According to PBE+D3(BJ), a free-standing 2D crystal of Bi1 Sc1 Se2 Te1 has a formation energy from the elements of -0.87 eV/atom.

As measured, LaBr3 (P63/m) has a formation enthalpy of -907.2 kJ/mol. At the r2SCAN meta-GGA level, hexagonal LaBr3 (P63/m) shows a formation energy from the elements of -2.45 eV/atom.

At the DFT (PBEsol) level, Ag1 F8 Rb1 Y2 (P21/m) ((2+2) SL) shows a formation energy from the elements of -3.36 eV/atom.

At the DFT (PBE) level, NaBiTeSe (P3m1) (4 + 4 superlattice) shows a formation energy from the elements of -0.49 eV/atom.

At the rev-vdW-DF2 level, Re1 S2 Se2 Ti1 (P3m1) shows a formation energy from the elements of -0.73 eV/atom.

At the PBE+D3(BJ) level, Mo2 Re2 S2 Se5 Te1 (P3m1) ((4+4) SL) shows a formation energy from the elements of -0.42 eV/atom.

At the PET-MAD-S 1.6 (machine-learned potential) level, Al2 As1 Ga1 In1 P2 Sb1 (Pm) ((3+3) SL) shows a formation energy from the elements of -0.41 eV/atom.

At the DFT (PBEsol) level, Cd1 Hg1 S4 Zn2 (P3m1) ((1+1) SL) shows a formation energy from the elements of -0.59 eV/atom.

According to DFT-LDA, Ag1 Cu1 Pd1 Sn1 (P21) ((2+2) SL) (remark: doubtful: it includes the strain energy of another functional's geometry) has a formation energy from the elements of -0.19 eV/atom.

According to DFT-LDA, ordered Si0.5Ge0.5S2 (Pccm) ((1+1) SL) has a formation energy from the elements of -0.56 eV/atom.

At the r2SCAN meta-GGA level, As1 Bi1 Ga4 P1 Sb1 (Cm) ((1+1) SL) shows a formation energy from the elements of -0.22 eV/atom.

At the PET-OMat-S (machine-learned potential) level, In3 N1 P1 Sb1 (P3m1) shows a formation energy from the elements of 0.13 eV/atom.